Calculated properties

formula & functional & remark & base-10 logarithm of the per-site reverse rate constant in s⁻¹ at 300 °C and unit coverages & log10 of the reactive sticking probability at 300 °C \\
\hline
the reaction MoF6* → MoF5* + F* on Mo(110) & harmonic transition-state theory on r2SCAN+rVV10//rev-vdW-DF2 & the same calculation in rev-vdW-DF2 missed its lab check on barriers; the saddle is mainly another motion than the bond's breaking & -7.8 & 0.0 \\